{"formula": "4H-CSi", "sg": "P6₃mc", "case": "point defect Co_Si, 4H polytype, charge -1, spin 2, on the hexagonal site of Si, about Cs symmetry, nucleus: Si with 4 C at 1.84 to 1.90 Å, 3.08 Å from the atom with the most spin", "xc": "PBEsol on HSE06 geometries", "remark": "the ground state is unsure; not a gapped ground state in this method; the isotropic part lacks core polarization", "A_iso(²⁹Si) [MHz]": -3.39, "²⁹Si dipolar hyperfine coupling T (A∥ = a_iso + 2T) [MHz]": -0.79}